Computed values

ordered GaAs$_{0.875}$P$_{0.125}$ (F$\bar{4}$3m), hole carriers / HSE06 + SOC / S at carrier concentration 1e+18 cm⁻³ and T = 300 K 433 μV K⁻¹ / S at carrier concentration 1e+19 cm⁻³ and T = 300 K 242 μV K⁻¹ / S at carrier concentration 1e+20 cm⁻³ and T = 300 K 97 μV K⁻¹ / S at carrier concentration 1e+21 cm⁻³ and T = 300 K 39 μV K⁻¹
CuSr$_{2}$BaF$_{8}$ (P$\bar{1}$) / r2SCAN / volume per atom 16.3 Å³/atom
CsAgNpS3 (Cmcm) / r²SCAN+rVV10 / formation energy per atom -1.47 eV per atom
Pb$_{2}$Te$_{3}$ (C2/c), hole carriers / HSE06 + SOC / S at carrier concentration 1e+18 cm⁻³ and T = 600 K 170 μV K⁻¹ / S at carrier concentration 1e+19 cm⁻³ and T = 600 K 393 μV K⁻¹ / S at carrier concentration 1e+20 cm⁻³ and T = 600 K 221 μV K⁻¹ / S at carrier concentration 1e+21 cm⁻³ and T = 600 K 72 μV K⁻¹